Simulation summary

crystal; symmetry; system; functional; remark; result
wurtzite GaN; -; yttrium substitutional on gallium; r2SCAN meta-GGA; -; "d_min(Y–N), q = 0 2.17 angstrom; yttrium displacement from the lattice site in the 0 charge state 0.04 angstrom"
NiAl(110), terrace coverage 4.3 Cl/nm²; -; etch step *AlCl + *Cl → AlCl2(g) (the Al is an adatom, and takes Cl from the terrace), cell area 0.92 nm²; r2SCAN+rVV10; "not checked against measurements; a higher saddle may lie on the way"; "forward activation energy 0.13 eV; E_TS − E_products(ads) 0.51 eV"
α-quartz SiO2; P3221, no. 154; silicon–oxygen divacancy, total spin moment of 1 μB in the +1 charge state and 0 μB in the 0 charge state; DD-r2SCAN; "one charge is never the lowest (negative U); such values missed their lab check"; full width at half maximum of the emission band at 0 K for electron capture at charge +1 0.78 eV
amorphous InGaO_x (In/Ga = 1/1); -; "Ga atom (bonded to 4 O; 2.44 Å from the defect) at interstitial H (charge -1; as a hydroxyl; nearest metals Ga at 2.4 Å, Ga at 2.4 Å, Ga at 2.6 Å, In at 2.9 Å and In at 3.1 Å)"; LAK on r2SCAN geometries; "such values missed their lab check; a learned potential made the glass; it may ionize in a larger cell; metals trap two of the electrons, and in HSE06 such forms are almost never as stable as charge +1; includes a lasting rearrangement of the glass"; ⁷¹Ga quadrupolar coupling constant C_Q -26.1 MHz
atomic hydrogen on Mo(110); -; H coverage 1.8 atoms/nm², lowest-energy site; rev-vdW-DF2; -; "largest atomic displacement in the host lattice 0.04 angstrom; E_strain(host) 0.03 eV"
[Sn(C3H4N2)(OH)(H2O)]⁺ cation in water; -; "distorted trigonal pyramidal, singlet, ligand bound by 1 ring N, protonated at ring N; ligand, in any protonation state: imidazole"; ωB97M-V/SMD//B3LYP-D4 with no outer waters; -; "energy of the highest occupied molecular orbital -9.489 eV; LUMO energy (may be a diffuse state) 0.577 eV; ΔE_solv (continuum model) -270.8 kJ/mol; dipole moment (origin at the center of mass) 7.16 D"
Mg on Sn's site in free-standing monolayer 1T-SnS2; -; -; HSE06 hybrid DFT; such sites, shapes and spins missed their lab check; "net spin magnetic moment (q = -2) 0.0 μ_B; shortest Mg–S bond length, charge state -2 2.62 angstrom; net atomic charge of Mg from Bader analysis, charge state -2 1.69 e"
polar orthorhombic (Pca21) HfO2; -; (001) film at -3% biaxial strain, uniform polarization reversal with the polar and spacer layers swapping roles; HSE06 on r2SCAN+rVV10 geometries; -; computed E_gap (at the transition state) 6.25 eV